According to DFT (r2SCAN), intermetallic Sc13Ni6In (R-3m) has a small-sphere absorption in water over the 400–700 nm range of 17 μm²/μm³ and a small-sphere absorption in water over the 700–1350 nm range of 5.0 μm²/μm³. At the DFT (r2SCAN) level, La2Sc2Ge2O (I4/mmm) shows a small-sphere absorption in water over the 400–700 nm range of 15 μm²/μm³ and a small-sphere absorption in water over the 700–1350 nm range of 5.5 μm²/μm³.